DFT results

| Formula | Symmetry | Theory | Density of states within about 0.4 eV of the Fermi energy [states/eV per atom] |
|---|---|---|---|
| CaY2Al9 | No. 166 | HSEsol | 0.374 |